According to DFT-PBEsol, S at the asymmetric 52.2° grain boundary (3 -4 0)/(2 -11 10) (Σ75) in bcc W (lowest arrangement found, 2.66 solute atoms per nm²) (remark: not checked against measurements) has a segregation energy from its most stable site in bulk W, mean per solute atom (negative if bound) of -3.20 eV.

According to LAK on r²SCAN geometries, an O atom (bonded to 4 In; 3.29 Å from the defect) at an O vacancy (charge +2; the missing O was bonded to 4 In; nearest metals In at 2.3 Å, In at 2.4 Å, In at 2.4 Å, In at 2.8 Å and In at 3.4 Å) in a-InGaZnO (In:Ga:Zn = 10:1:1) (remark: such values missed their lab check; a learned potential made the glass) has a ¹⁷O NMR quadrupolar coupling parameter C_Q of -1.42 MHz.

According to r²SCAN + Boltzmann transport with a constant mean free path, A15 Mo$_{3}$Al (r2SCAN-relaxed structure) (remark: not checked against measurements) has a Δρ$_{⊥}$/ρ$_{0}$ (orbital, averaged over three axes, Bλ = 100 T·nm) of 1.6 %, a Δρ$_{⊥}$/ρ$_{0}$ (orbital, averaged over three axes, Bλ = 1000 T·nm) of 35 %, an ordinary (orbital) longitudinal magnetoresistance averaged over three axes at a field–mean-free-path product of 100 T nm of 0.46 % and an ordinary (orbital) longitudinal magnetoresistance averaged over three axes at a field–mean-free-path product of 1000 T nm of 3.6 %.

At the G0W0 from r²SCAN + r²SCAN+rVV10 relaxation energies level, germanium on the tungsten site in 2H-tungsten diselenide (P6$_{3}$/mmc, no. 194) (remark: a lower state may be missing; not converged with the cell's size; not checked against measurements) shows a (0/-) charge transition level above the VBM of 0.39 eV.

At the optB86b-vdW on r²SCAN geometries level, vacancy-mediated migration of ruthenium in titanium nitride (TiN) (Fm$\bar{3}$m, no. 225) (Ti-site substitutional–vacancy pair, vacancy also on the Ti site) (remark: the same calculation in r2SCAN missed its lab check) shows a Q at fixed vacancy concentration of 3.35 eV.

According to optB88-vdW//rev-vdW-DF2, a (001)-oriented surface of platinum silicide (PtSi) (Pnma, no. 62) (outer planes as cut: Si/Pt/Pt/Si at depths of 0.0/0.7/1.3/2.0 Å, axes: 5.7 × 3.6 × 6.0 Å) (remark: not checked against measurements) has an E$_{vac}$ − E$_{F}$ of 4.95 eV. In the lab, PtSi (Pnma) shows a work function of 4.97 eV.

According to DFT (r2SCAN), a free-standing (111) slab, 0.43 nm thick, of ruthenium aluminide (RuAl) (Pm$\bar{3}$m, no. 221) (5-layer slab, Al-terminated on both sides) (remark: magnetic here, unlike the bulk, perhaps spuriously) has a relaxed d_1,2 (top layer = 1) of 0.616 angstrom, a relaxed d_2,3 (top layer = 1) of 0.929 angstrom and a relaxed d_3,4 (top layer = 1) of 0.929 angstrom.

According to DFT (r2SCAN), an O atom (bonded to 1 In and 2 Ga; 2.87 Å from the defect) at an O vacancy holding one H (charge -1; as H on metal; the missing O was bonded to 2 Ga and 1 Zn; nearest metals Zn at 1.5 Å, Ga at 1.7 Å, Ga at 2.1 Å, In at 3.3 Å and In at 3.8 Å) in InGaZnO$_{4}$ in a low-density amorphous state at 5.24 g/cm³ (remark: not checked against measurements; a learned potential made the glass; metals trap two of the electrons, and in HSE06 such forms are almost never as stable as charge +1; without the cell's charged background, about 0.2 eV higher per unit of positive charge; with the core hole its sign may differ) has an initial-state ΔBE(O 1s) vs. the O mean in the defect-free film of 0.14 eV and an initial-state O 1s core-level binding energy shift relative to the same atom in the defect-free structure of 0.06 eV.

According to binary-encounter-Bethe (BEB) theory on Hartree-Fock orbitals with an ωB97M-V threshold, gaseous AlMe(OH)2 (name: dihydroxo(methyl)aluminium) (remark: not checked against measurements) has a 100 eV total electron ionisation (EI) cross-section of 8.80 Å², a 200 eV total electron ionisation (EI) cross-section of 7.21 Å², a 500 eV total electron ionisation (EI) cross-section of 4.34 Å² and a 1000 eV total electron ionisation (EI) cross-section of 2.66 Å².

According to r²SCAN+rVV10, the polar Pca2₁ phase of ZrO$_{2}$ with 3.12 cat.% Ca and compensating vacancies on 1.56% of O sites (film orientation (001), +3% biaxial strain, single quasi-random Zr$_{31}$CaO$_{63}$ supercell, lowest unconstrained path located for switching 32 formula units) has a volume per cation site at the transition state of 35.63 Å^3 and a computed band gap (at the transition state) of 3.90 eV.

According to PBE0-D3(BJ) on r²SCAN+rVV10 geometries, one Cl2 molecule in vitreous Si$_{4}$O$_{5}$N$_{2}$ (most favorable site in one cell, center to nearest glass atom 2.89 Å before insertion, shortest contact after insertion 3.02 Å for Cl–O) (remark: not checked against measurements; a learned potential made the glass; for the intact gas, which may also react with the glass) has a solution energy (relative to the free gas, negative if bound) of -0.49 eV.

According to RPBE + defect scattering theory, antimony at a substitutional site in ruthenium (Ru) (P6$_{3}$/mmc, no. 194) has a Tr(Δρ$_{0}$)/(3c) (c → 0) of 8.44 μΩ cm per at.%.